Computed values

A neutral Zn interstitial in La2Ru2Zn in C2/m (30-atom cell, from the pure elements) was studied in r2SCAN+SOC (remark: doubtful: it includes the strain energy of another functional's geometry), where its E_form equals 1.35 eV. A neutral As-on-Ga antisite (AsGa) in RaGaAs in P3m1, No. 156 (vs. pure elements, 27 atoms/cell) was studied in MS-PBEl (remark: doubtful: it includes the strain energy of another functional's geometry), where its E_form equals -0.06 eV. Within SevenNet-0 (machine-learned potential), a neutral vacancy on the Ga sublattice (VGa) in YRu2Ga2B in P4/mmm, No. 123 (vs. pure elements, 24 atoms/cell) is found to have an E_form of 2.04 eV. A neutral Zr-on-Pt antisite (ZrPt) in Zr2PtPdCu2In2 in P-4m2, No. 115 (vs. pure elements, 32 atoms/cell) was studied in DFT-HSE06 (remark: doubtful: it includes the strain energy of another functional's geometry), where its E_form equals 4.21 eV. Within MS-PBEl, a neutral vacancy on the Bi sublattice (VBi) in Ca4Bi2Sb in I-42d, No. 122 (vs. pure elements, 28 atoms/cell) (remark: doubtful: it includes the strain energy of another functional's geometry) is found to have an E_form of 0.56 eV. A neutral Cu-on-Co antisite in TaCo2Cu in P4/mmm (32-atom cell, from the pure elements) was studied in DFT-r2SCAN, where its E_form equals 1.09 eV. Within MACE-MPA-0 (machine-learned potential), a neutral Au vacancy in AuAg2In in I4/mmm (36-atom cell, from the pure elements) is found to have an E_form of 0.69 eV. A neutral vacancy on the Pt sublattice (VPt) in Sc4Pt2AuAg in R-3m, No. 166 (vs. pure elements, 32 atoms/cell) was studied in DFT-r2SCAN, where its E_form equals 3.14 eV. Within PET-OMat-S (machine-learned potential), a neutral Ni-on-Co antisite in Fe5Co4Ni in P4/m (30-atom cell, from the pure elements) is found to have an E_form of 0.31 eV. Within DFT-r2SCAN, a neutral vacancy on the Ba sublattice (VBa) in NaBaBO3 in C2/m, No. 12 (vs. pure elements, 48 atoms/cell) is found to have an E_form of 9.07 eV. A neutral Pd-on-Pt antisite (PdPt) (3-fold site) in Pt2Pd4GeSi2 in P1, No. 1 (vs. pure elements, 27 atoms/cell) was studied in DFT-PBEsol, where its E_form equals -0.23 eV. A neutral Y vacancy (site 1 of 2) in Y6GaTe5 in C2/m (36-atom cell, from the pure elements) was studied in DFT-PBEsol, where its E_form equals 1.81 eV. A neutral vacancy on the Zn sublattice (VZn) (next to 2 La, 1 Rh and 9 Zn) in LaRhZn11 in P-1, No. 2 (vs. pure elements, 26 atoms/cell) was studied in DFT-PBEsol, where its E_form equals 1.09 eV. Within r2SCAN+SOC, a neutral Pt vacancy (site 1 of 3) in Mg4YPt5 in P4/mmm (40-atom cell, from the pure elements) (remark: doubtful: it includes the strain energy of another functional's geometry) is found to have an E_form of 1.90 eV. Within PET-OMat-S (machine-learned potential), a neutral Co-on-Au antisite (CoAu) in ZrCo4Au in F-43m, No. 216 (vs. pure elements, 24 atoms/cell) is found to have an E_form of 0.71 eV. A neutral Li interstitial (Li_i) in Al3P2As in Pm, No. 6 (vs. pure elements, 48 atoms/cell) was studied in DFT-r2SCAN (remark: doubtful: the k-mesh, or the interpolation on it, may be too coarse), where its E_form equals 0.35 eV. Within DFT-PBEsol, a neutral Y vacancy in YAlSi in I41md (30-atom cell, from the pure elements) is found to have an E_form of 3.54 eV. A neutral vacancy on the C sublattice (v_C) (site 3 of 4) in Ti5V3C4 in Cm, No. 8 (vs. pure elements, 36 atoms/cell) was studied in DFT-HSE06 (remark: doubtful: it includes the strain energy of another functional's geometry), where its E_form equals 2.85 eV. Within DFT-r2SCAN, a neutral vacancy on the B sublattice (VB) (site 2 of 5) in InB5N4As2 in Cm, No. 8 (vs. pure elements, 36 atoms/cell) is found to have an E_form of -1.19 eV. A neutral vacancy on the Ta sublattice (VTa) (site 2 of 2) in Ta3NbW4 in Pmmm, No. 47 (vs. pure elements, 32 atoms/cell) was studied in DFT-PBEsol, where its E_form equals 5.13 eV. Within DFT-r2SCAN, a neutral Ta-on-Ba antisite (TaBa) in rhombohedral Ba2BiTaO6 (vs. pure elements, 40 atoms/cell) (remark: doubtful) is found to have an E_form of 4.91 eV. A neutral Li vacancy in LiLuNiSn in F-43m (32-atom cell, from the pure elements) was studied in WC (remark: doubtful: it includes the strain energy of another functional's geometry), where its E_form equals 0.31 eV. A neutral Au-on-Sc antisite (site 2 of 2) in ScAuGa in P-6m2 (36-atom cell, from the pure elements) was studied in DFT-HSE06 (remark: doubtful: it includes the strain energy of another functional's geometry), where its E_form equals 2.29 eV. Within rev-vdW-DF2, a neutral S vacancy (next to 3 Sb and 3 Sr) in Sr3Sb2S4Te2 in R-3m (33-atom cell, from the pure elements) (remark: doubtful: it relaxed to a cell whose proportions differ from the given one's by over 8%) is found to have an E_form of 2.83 eV.